First-principles data

We ran r2SCAN on tetragonal ordered SrRh2Sn1.5Ge0.5 (P-4m2) and found that its volume is 21.4 Å³/atom. When tetragonal YNiP2 (I-4m2) is calculated with r2SCAN, the electrons per atom (filled shells, Y 4d) is 2.2, the electrons per atom (filled shells, Ni 3d) is 8.8, the band centre from the Fermi level (filled shells, Ni 3d) is -2.45 eV, the electrons per atom (filled shells, P 3p) is 3.7 and the band centre from the Fermi level (filled shells, P 3p) is -3.93 eV. We ran r²SCAN + SOC on Cs3ThF7 (Cm) and found that its valence spin splitting is 13 meV, its valence spin splitting coefficient α is 0.09 eV Å and its conduction spin splitting is 0.00 meV. When rhombohedral Na3Np3GeS8 (R-3m) is calculated with r²SCAN shifted to the HSE06 gap, the computed onset above band gap is 0.18 eV, the onset of direct absorption at 10 per μm is 1.09 eV, the direct absorption at 589 nm is 7.3 per μm and the efficiency of an ideal solar cell 0.5 μm thick by direct absorption is 22.9 %. When tetragonal Sr2Ir3CuGe4 (P-4m2) is calculated with r2SCAN, the absorption of a small sphere in water (400 to 700 nm) is 27 μm²/μm³ and the absorption of a small sphere in water (700 to 1350 nm) is 4.6 μm²/μm³. When Sc3TaIr4 (I4/mmm) is calculated with r2SCAN, the nearest neighbours (Sc–Ir) is 2.76 Å and the nearest neighbours (Ta–Ir) is 2.76 Å. We ran r²SCAN+U on orthorhombic Zn2VO4 (Imma) and found that its nearest neighbours (V–O) is 1.87 Å and its nearest neighbours (Zn–O) is 1.96 Å. We ran r²SCAN shifted to the HSE06 gap on rhombohedral ordered Cd0.5Zn0.5Se0.5S0.5 (R3m) and found that its refractive index at 589 nm (across c) is 2.54 and its refractive index at 589 nm (along c) is 2.69. We ran r2SCAN on monoclinic TlNbO(P2O7) (P2_1/c) and found that its elastic constant (C46) is 7.1 GPa. When Tl2NpI2Cl4 (C2/m) is calculated with r²SCAN+rVV10, the volume is 33.5 Å³/atom. We ran r2SCAN on Cu2MgSbS4 (I-42m) and found that its quadrupole coupling size (Mg) is 1.93 MHz, its highest NQR line (Mg) is 0.580 MHz, its field gradient Vzz (Sb) is 2.88 ×10²¹ V/m², its field gradient's asymmetry (Sb) is 0.00, its quadrupole coupling size (Sb) is 37.8 MHz and its highest NQR line (Sb) is 11.3 MHz. When Ba8Ti3Nb4O24 (P3m1) is calculated with r²SCAN shifted to the HSE06 gap, the refractive index at long wavelengths is 2.15, the electronic permittivity is 4.62, the refractive index at 589 nm is 2.21, the birefringence at long wavelengths is 0.041, the birefringence at 589 nm is 0.044 and the Abbe number is 24. We ran r2SCAN on YScAs2 (P4/mmm) and found that its absorption of a small sphere in water (400 to 700 nm) is 13 μm²/μm³ and its absorption of a small sphere in water (700 to 1350 nm) is 3.8 μm²/μm³. We ran r²SCAN+rVV10 shifted to the HSE06 gap on PdSe2S4Cl2 (P-1) and found that its refractive index at long wavelengths is 2.48, its electronic permittivity is 6.15, its refractive index at 589 nm is 2.71, its birefringence at long wavelengths is 0.582, its birefringence at 589 nm is 0.741 and its onset of direct absorption at 1 per μm is 2.39 eV. We ran r2SCAN on hexagonal Y3WAl3Ge2 (P-62m) and found that its largest spin moment within a sphere is 0.96 μB. We ran r²SCAN+rVV10 on RaMgBiH (P3m1) and found that its electron density of states mass is 0.43 m_e, its effective density of conduction states at 300 K is 7e+18 per cm³, its distance to the next conduction band is 1.31 eV, its hole mass is 0.75 m_e, its hole density of states mass is 1.5 m_e and its effective density of valence states at 300 K is 4.8e+19 per cm³.